Calculated properties

* BiGaO3 in Cm, No. 8: r2SCAN volume 13.0 Å^3/atom
* Ta2CoZn in C2/m, no spin: r2SCAN volume 14.6 Å^3/atom